## 4H-SiC, defect pair of antisite C on the Si sublattice and Si-site vanadium, 4H polytype, charge +1, Cs symmetry, local vibrational mode: the 4th highest of 6 found about its light atoms, mostly of atoms other than the defect's C, in a phonon gap
r²SCAN results
remark: its lab check passed, but had no case like this; the defect has a further local mode, which wasn't calculated
isotope shift of the harmonic wavenumber (¹³C in place of ¹²C at a C 1.67 Å from the defect's C): -9.7 cm-1

## alpha-GaN, In–F complex ($\mathrm{In_{Ga}}$–$\mathrm{F_{i}}$), charge -1, Cs symmetry, local vibrational mode: the 2nd highest of 7 found about its light atoms, mostly of atoms other than the defect's F
r²SCAN results
remark: further local modes may be missing
isotope shift of the harmonic wavenumber (¹⁵N in place of ¹⁴N at an N 2.33 Å from the defect's F): -19.9 cm-1

## α-quartz GeO2 in P3121, Hf on Ge's site next to P on Ge's site, charge +1, C1 symmetry, local vibrational mode: the highest of 9, mainly a stretch of O-P
r²SCAN results
remark: its lab check passed, but had no case like this
isotope shift of the harmonic wavenumber (¹⁸O in place of ¹⁶O at an O 1.52 Å from the defect's P): -18.2 cm-1

## C-type Y$_2$O$_3$, N–Si complex ($\mathrm{N_{O}}$–$\mathrm{Si_{Y}}$), charge -2, C1 symmetry, local vibrational mode: the highest of 3, mainly a stretch of Si-N
r²SCAN results
remark: its lab check passed, but had no case like this
isotope shift of the harmonic wavenumber (¹⁵N in place of ¹⁴N at the defect's N): -19.9 cm-1
isotope shift of the harmonic wavenumber (³⁰Si in place of ²⁸Si at the defect's Si): -8.0 cm-1